DFT results

| Compound | Space group | Case | Method | Result |
|---|---|---|---|---|
| SrTbIr4 | R-3m | - | r²SCAN | volume 18 Å³ per atom |
| Ac2NiSi | Amm2 | - | r²SCAN | volume 27 Å³ per atom |
| HfPd2Zn2 | I4/mmm | - | GGA-PBEsol | shear modulus 47 GPa; Young's modulus 127 GPa |
| AgNiAlBr6 | R3 | compare: mixture | RPBE | volume in RPBE 34.24 Å³ per atom; formation energy in RPBE -0.668 eV per atom; largest moment on an atom in RPBE 1.44 μB |